crystal  symmetry  functional  magnetic moment [μB/atom]
Ge₂Mn₃Sn  P6/mmm, No. 191  hybrid DFT (HSE06)  1.5